First-principles data

C3H16As2N2O8 in No. 15 by r2SCAN+rVV10 → electron effective mass along [010] 0.70 m₀, m_e* at 11° from the (100) plane normal 0.73 m₀, electron effective mass m_e* at 11° from c 1.2 m₀
KBaLaF6 in P-6 by DFT (r2SCAN) → electron effective mass m_e* along the c direction 31 m₀
BaV6O11 in Cmcm by r2SCAN+U → electron effective mass along the a axis 1.9 m₀, electron effective mass along [010] 4.4 m₀, electron effective mass m_e* along the c direction 23 m₀
Li2CoSi2O6 in Fdd2 by r2SCAN+U → electron effective mass along the a axis 10 m₀, electron effective mass m_e* along the c direction 46 m₀